Simulation summary

r2SCAN ΔSCF on r2SCAN+rVV10 geometries gives a C atom (in C4H11NSi; bonded to 2 H, N and C, and to Mo of the surface) of reacted SiH3(NEt2) (split into C4H11NSi (on Mo) and 2 × H (on Mo)) on bare Mo(110) (coverage 0.89 per nm²) (remark: not checked against measurements; other products may be lower) a core-level C 1s binding-energy shift (relative to C bonded to 2 H, N and C in gaseous SiH3(NEt2), after adding the adsorbate-free surface's work function) of -0.70 eV, an initial-state part of the C 1s shift (relative to C bonded to 2 H, N and C in gaseous SiH3(NEt2), after adding the adsorbate-free surface's work function) of 2.02 eV and a final-state (screening) part of the C 1s shift (relative to C bonded to 2 H, N and C in gaseous SiH3(NEt2), after adding the adsorbate-free surface's work function) of -2.72 eV. PBEsol ΔSCF on r2SCAN+rVV10 geometries predicts that a C atom (in C4H10Al; bonded to 2 H, C and Al; one of 2 alike) of reacted AlEt3 (split into C4H11AlO (with OH from the slab, with no bond to the surface) and C2H5 (on Si)) on Si0.5Ge0.5(100), with OH on each dimer's Si and H on its Ge, on alternate sides of the row (coverage 0.82 per nm²) (remark: not checked against measurements; one random arrangement of the alloy; other products may be lower) has a carbon 1s core-electron binding energy shift (ΔCEBE) from C bonded to 2 H, C and Al in an isolated Al(C₂H₅)₃ molecule of -0.82 eV. PBEsol ΔSCF on r2SCAN+rVV10 geometries predicts that a C atom (in C5H5MgO3; bonded to H, 2 C and Mg) of the adsorbed product of the step O-Mg(C5H5)* + O3 → O-Mg(C5H5O3)* (earlier: MgCp2 binds at O-H and loses Cp as CpH) on hydroxylated α-cristobalite SiO<sub>2</sub>(101) (single silanols, 4.9 OH/nm²) (coverage 0.61 × 10¹⁴ cm⁻²) (remark: not checked against measurements; the product may have lower forms) has a C 1s XPS chemical shift vs. C bonded to H, 2 C and Mg in gaseous Cp2Mg of -1.55 eV. HSE06 ΔSCF on r2SCAN+rVV10 geometries predicts that a C atom (in C5H7CuO2; bonded to O and 2 C; one of 2 alike) of the adsorbed product of the step Si-H* + Cu(acac)2 → Si-Cu(acac)* + Hacac on Si(100)-(2×1), with one H on each dimer atom (coverage 0.85 per nm²) (remark: not checked against measurements; the product may have lower forms; less sure, as electrons probably drifted into a level that the hole pulls down) has a C 1s BE shift from C with 4 bonded H neighbors in CH<sub>4</sub> vapor of 0.42 eV. r2SCAN ΔSCF on r2SCAN+rVV10 geometries predicts that a C atom (in C5H7O2; bonded to O and 2 C; one of 2 alike) of reacted acetylacetone (enol) (split into C5H7O2 (on Zr) and H (on O)) on bare m-ZrO<sub>2</sub>(001) surface (coverage 0.93 × 10¹⁴ cm⁻²) (remark: not checked against measurements; the surface is metastable, as it has a lower form; other products may be lower; less sure, as electrons probably drifted into a level that the hole pulls down) has a C 1s BE shift vs. C bound to O and 2 C in Hacac vapor, r(C–O) 1.25 Å, r(C–C) 1.43–1.50 Å of 0.07 eV and a final-state (screening) part of the C 1s shift (relative to C bonded to O and 2 C in gaseous Hacac, C-O 1.25 Å, C-C 1.43 to 1.50 Å) of -1.49 eV. r2SCAN ΔSCF on r2SCAN+rVV10 geometries predicts that a C atom (in C6H18HfN3; bonded to 3 H and N; C-N 1.48 Å; one of 5 alike) of the adsorbed product of the step Hf(NMe2)4 → Hf(NMe2)3* + NMe2* on bare, unpassivated (10-10) AlN (coverage 1.08 × 10¹⁴ cm⁻²) (remark: not checked against measurements; the product may have lower forms) has a core-level C 1s binding-energy shift relative to C bonded to 3 H and N in gaseous Hf(NMe2)4, a mean over 8 such atoms of -0.07 eV, an initial-state effect on the C 1s CLBE shift, referenced to C bonded to 3 H and N in Hf(NMe2)4 vapor, mean over 8 such atoms of 1.23 eV and a ΔBE_final(C 1s) vs. gas-phase TDMAHf, C with 3 H and N neighbours, mean over 8 such atoms of -1.30 eV. PBEsol ΔSCF on r2SCAN+rVV10 geometries gives a C atom (bonded to H and 2 C) of intact adsorbed HfCp(NMe2)3 on bare Ir(111) (coverage 0.98 per nm²) (remark: not checked against measurements; partly dissociated, with a bond stretched by over 18%) a core-level C 1s binding-energy shift (relative to C bonded to H, 2 C and Hf in gaseous HfCp(NMe2)3, after adding the adsorbate-free surface's work function) of -0.45 eV. PBEsol ΔSCF on r2SCAN+rVV10 geometries predicts that a C atom (bonded to 3 H and C; one of 3 alike) of intact adsorbed AlEt3 on distorted cubic TaN(100) without adsorbates (coverage 0.65 × 10¹⁴ cm⁻²) (remark: not checked against measurements; the thin slab distorts; the surface is metastable, as it has a lower form; the slab is probably too thin, so it may be 0.4 eV off) has a core-level C 1s binding-energy shift (relative to C bonded to 3 H and C in gaseous AlEt3, after adding the adsorbate-free surface's work function) of -1.45 eV.